Simulation summary

When the Si (110)/AlP (110) heterojunction is calculated with r²SCAN+rVV10 with dielectric-dependent hybrid r²SCAN band edges, the valence band offset of the film with respect to the substrate is 1.27 eV. As measured, the interface of AlP with Si has a valence band offset of 1.35 eV (Si's edge is the higher).
When the SrZrO₃/SrₓPb₁₋ₓHfO₃ (x = 0.5) heterojunction, strained to Sr₀.₅Pb₀.₅HfO₃ (001) is calculated with a dielectric-dependent hybrid + SOC, the valence band offset of the first layer with respect to the second layer is -1.224 eV, the calculated energy gap of the first layer is 5.918 eV and the calculated energy gap of the second layer is 4.271 eV.
We ran a dielectric-dependent hybrid + SOC on the AgTaO₃/KₓAg₁₋ₓNbO₃ (x = 0.5) heterojunction, strained to K₀.₅Ag₀.₅NbO₃ (001) (remark: this method failed a lab check: barrier for electrons) and found that its conduction band offset of the second layer with respect to the first layer is -0.720 eV.
When MgF₂ (110) on graphene is calculated with r²SCAN+rVV10 (remark: this method missed its lab check), the total (electronic + ionic) dielectric constant of the film's bulk phase along the interface normal is 5.29 and the electronic contribution to the film material's bulk dielectric constant along the normal is 1.96.
We ran r²SCAN+rVV10 on BaAu₂P₄ (011) on ZrSiO₄ (100) and found that its work of separation (WoS) is 0.89 J m-2, its smallest cross-interface atomic separation is 2.64 Å and its interfacial dipole is -0.24 eV.
When the hexagonal GaN (112̄0)/LaInO₃ (110) heterojunction is calculated with r²SCAN+rVV10 with HSE06 band edges, the valence band offset of the film with respect to the substrate is 1.40 eV and the conduction band offset of the film with respect to the substrate is 0.25 eV.
We ran r²SCAN with HSE06 band edges on TaPt₃ deposited on 6H-SiC (0001) (remark: this method failed its lab check) and found that its φ_Bn is 1.25 eV and its φ_Bp is 1.66 eV.
We ran r²SCAN+rVV10 on HfB₂ (112̄0) on triclinic HfZrO₄ (101) [baddeleyite (-101)] and found that its smallest cross-interface atomic separation is 1.48 Å and its interfacial dipole is 0.81 eV.
When the Sr₃Sn₂O₇ (100)/Ba₂CaWO₆ (001) heterojunction is calculated with r²SCAN+rVV10 with HSE06 band edges, the valence band offset of the film with respect to the substrate is 0.09 eV and the conduction band offset of the film with respect to the substrate is -0.02 eV.
We ran r²SCAN+rVV10 on YGe₃ (001) on SrF₂ (111) and found that its smallest cross-interface atomic separation is 2.21 Å and its interfacial dipole is 0.68 eV.
We ran r²SCAN with HSE06 band edges on crystalline WN on amorphous Al2O3 with 4.5 O/nm² between them (remark: a learned potential made the glass; doubtful) and found that its φ_Bp is 3.11 eV.
We ran r²SCAN+rVV10 on Sn (100) deposited on BaO-terminated cubic perovskite-type BaZrO₃ (001) and found that its separation between the metal and substrate slabs is 2.89 Å.
When V3Si on O-terminated diamond(001) is calculated with r²SCAN with HSE06 band edges (remark: this method failed its lab check), the φ_Bn is 3.02 eV and the φ_Bp is 2.28 eV.
We ran r2SCAN on interfacial As_Si in the C49-TiSi₂(131)/Si(111) contact (0.65×10¹⁴/cm²) (remark: the reference site may not be converged; an idealized interface; this method failed its lab check) and found that its ΔE_seg (bulk Si → interface) is -1.08 eV and its E_interface − E_bulk(C49-TiSi₂) of the dopant is -1.28 eV.
When Fm-3m SrS(100) on P42/nmc HfO2(100) is calculated with r²SCAN+rVV10 with HSE06 band edges, the valence band offset of the film with respect to the substrate is 1.64 eV and the conduction band offset of the film with respect to the substrate is -1.24 eV.
We ran r²SCAN with HSE06 band edges on CaMg₂ deposited on 6H-SiC (0001) (remark: this method failed its lab check) and found that its φ_Bn is 1.01 eV and its φ_Bp is 1.90 eV.
We ran r²SCAN with hybrid band edges on a film of amorphous Ba₀.₈Zr₀.₂O₁.₂ on InGaAs₂ (remark: a learned potential made the glass; this method failed its lab check) and found that its conduction band offset of the insulator with respect to the semiconductor is 1.946 eV and its valence band offset of the semiconductor with respect to the insulator is 1.739 eV.
We ran HSE06 + SOC on the ZnS₁₋ₓTeₓ (x = 0.875)/HgₓCd₁₋ₓS (x = 0.5) heterojunction, strained to InP (001) and found that its conduction band offset of the second layer with respect to the first layer is -1.805 eV, its valence band offset of the first layer with respect to the second layer is 1.017 eV, its calculated energy gap of the first layer is 1.949 eV and its calculated energy gap of the second layer is 1.161 eV.
We ran r²SCAN+rVV10 on Ta₂C (0001) on Be (0001) and found that its work of separation (WoS) is 4.69 J m-2, its smallest cross-interface atomic separation is 2.37 Å and its work function of the film minus that of the substrate is -0.38 eV.
We ran r²SCAN+rVV10 on P21/m TaSe3(001) on F-43m InP(110) and found that its smallest cross-interface atomic separation is 2.33 Å and its interfacial dipole is 1.20 eV.
We ran r²SCAN+rVV10 on monolayer HfSe2 on Pt(100) (remark: the sheet didn't stay whole) and found that its rigid work of separation is 2.146 J m-2, its sheet-to-surface distance is 2.336 Å, its WF of the contact is 5.814 eV and its vacuum level shift on adding the 2D layer is -0.667 eV.
We ran r²SCAN with HSE06 band edges on V₃B₂ deposited on AlGaN₂ (101̄0) (remark: this method failed its lab check) and found that its φ_Bn is 1.72 eV and its φ_Bp is 2.46 eV.
We ran dielectric-dependent PBE0 on amorphous Ta0.9B0.1O2.4 on Si (remark: a learned potential made the glass; this method failed its lab check) and found that its calculated E_g (insulator) is 5.590 eV.
We ran r2SCAN on substitutional Zr on the Ti site at the C54-TiSi₂(111)/Si(001) interface (1.12×10¹⁴/cm²) (remark: an idealized interface; this method failed its lab check) and found that its barrier height for electrons (Φ_B,n) is 0.32 eV and its Φ_Bp is 0.46 eV.